solid Ti(NO3)4 (molecular crystal, space group P21/c, 4 formula units per primitive cell) was studied in rev-vdW-DF2 (remark: this method missed its lab check on differences between like compounds; probably too high, as the crystal has no thermal expansion or disorder), where its entropy of sublimation at 298 K and 1 bar equals 202 J/(mol K).
the sublimation Ga2(C4H7O3)2(Me)4(s) → Ga2(C4H7O3)2(Me)4(g) (C4H7O3 has SMILES COC(=O)C(C)[O-]) (P21/c molecular crystal with 2 formula units in the primitive unit cell) was studied in rev-vdW-DF2 (remark: this method missed its lab check on differences between like compounds; probably too high, as the crystal has no thermal expansion or disorder), where its entropy of sublimation at 298 K and 1 bar equals 278 J/(mol K).
Co(SiF3)(CO)4 in solid form (molecular crystal, space group Cmce, 4 formula units per primitive cell) was studied in rev-vdW-DF2 (remark: this method missed its lab check on differences between like compounds; probably too high, as the crystal has no thermal expansion or disorder), where its entropy of sublimation at 298 K and 1 bar equals 193 J/(mol K).
the sublimation 1/2 In2(C2H6NO)2(Me)4(s) → InC4H12NO(g) (C2H6NO has SMILES CN(C)[O-]) (molecular crystal, SG P21/c, 2 f.u./primitive cell, hypothetical packing modeled on the Ga analog) was studied in rev-vdW-DF2 (remark: this method missed its lab check on differences between like compounds; probably too high, as the crystal has no thermal expansion or disorder; the real compound may be bridged, and far less volatile), where its entropy of sublimation at 298 K and 1 bar equals 213 J/(mol K).